First-principles data

MgPbS2 (space group C2/m, monoclinic); DFT (PBEsol); bulk modulus B_0 65 GPa
VGaRu2 (space group P4/mmm, tetragonal); HSE12s; bulk modulus B_0 276 GPa
Cd3Hg3Se2Te2S2 (space group Cm, monoclinic); PET-OMAD-S (machine-learned potential); bulk modulus B_0 48 GPa
Al5Bi3Se3 (space group Pmm2, orthorhombic); SevenNet-l3i5 (machine-learned potential); bulk modulus B_0 27 GPa
Sr2IrZnC (space group P4/mmm, tetragonal); DFT (PBEsol); bulk modulus B_0 70 GPa
ScNi4Zn (space group F-43m); SevenNet-0 (machine-learned potential); bulk modulus B_0 163 GPa
O3-NaCoO2 (space group R-3m); DFT (PBEsol); bulk modulus B_0 152 GPa
CdGaAsS (space group R3m); PET-MAD-S 1.6 (machine-learned potential); bulk modulus B_0 61 GPa